DFT results

In<sub>2</sub>Rh<sub>2</sub>Sb (P-3m1)
functional: r2SCAN meta-GGA
net spin moment: 0.00 μB/atom

H<sub>4</sub>Hg<sub>2</sub>Zr<sub>3</sub> (I4/mmm)
functional: r²SCAN+rVV10
E<sub>f</sub>: -0.48 eV per atom

CsPtSb (P6<sub>3</sub>/mmc)
functional: a learned potential, which relaxed it where DFT didn't
volume V from ML-potential-only geometry optimization: 33.53 Å³/atom
E<sub>form</sub> (relaxed and evaluated with an ML potential): -0.315 eV per atom
MLIP E<sub>hull</sub> (MLIP-relaxed structure): 146 meV/atom

zinc-doped AlSb with a dopant concentration of 10^17.6 cm⁻³, annealed at 400 °C after growth at 400 °C, an anion share of 0.27 and a hydrogen partial pressure of 10^−1 bar
functional: HSE (33% exact exchange) defect energies in mass action
common logarithm of the number of holes per cubic centimeter: 17.52
supersaturation expressed as a chemical potential difference: -0.233 eV

CCa<sub>2</sub>Cl<sub>2</sub>N<sub>2</sub> (C2/m)
functional: G0W0@r²SCAN
lowest direct QP gap from one-shot GW starting from r2SCAN: 7.63 eV
energy difference between the lowest direct and fundamental quasiparticle gaps (G₀W₀, r²SCAN starting point): 0.47 eV

InP containing 8×10¹⁶ cadmium atoms/cm³ at a strain of +0.6%
functional: VASP (PBEsol)
binding energy: 36.1 meV
root-mean-square radius: 2.81 nm
impurity freeze-out temperature: 142 K

I<sub>5</sub>MgY (I4/m), tellurium atom occupying an iodine lattice site
functional: the study of a defect (r²SCAN+rVV10, against HSE06's band edges, with one trapped carrier's self-interaction removed)
defect formation energy (DFE) with E<sub>F</sub> at the center of the band gap, under defect-favoring growth conditions: -0.08 eV

B<sub>2</sub>NiPt<sub>2</sub> (R-3m)
functional: DFT (PBE)
net spin moment: 0.00 μB/atom